Simulation summary

PBE run on Ca6AgAl (Pmn21) finished: magnetic moment = 0.0 μ_B/atom
r²SCAN run on tetragonal BaMnN2 (I-42d) finished: calculated band gap = 0.0 eV
r²SCAN run on cubic Gd3AuN (Pm-3m) finished: maximum atomic magnetic moment μ_max = 7.04 Bohr magnetons, saturation magnetisation μ_0M_s = 2.40 T, spin polarization ratio at the Fermi energy (absolute value) = 19 %, energetic preference for ferromagnetism over the lowest-lying alternative ordering = 47 meV per magnetic atom
r2SCAN+U run on Mg2MnWO6 (R3) finished: D_calc = 5.88 g/cm^3, formation energy with respect to competing phases = 31 meV/atom